## ⅔ F + ⅓ H on Si(111)
LDA results
grafting energy E_graft: -0.577 eV per site
ionization energy: 6.00 eV
electron affinity (EA): 5.53 eV

## Sr₂Pd₆B (Fm-3m)
PBEsol results
mass per unit volume: 9.21 g/cm^3
Fermi-level density of states: 0.18 per eV per atom

## grossular garnet Ca₃Al₂Si₃O₁₂
r²SCAN+rVV10 results
net magnetization: 0.00 μB per atom

## La₂AuO₂ (I4/mmm)
r²SCAN+rVV10 results
net magnetization: 0.00 μB per atom